First-principles data

When Ni substituting for Co (Ni_{Co}) in Ir₇Co (Fm3̄m) (1 in 4) is calculated with r2SCAN, the substitution energy is 0.12 eV.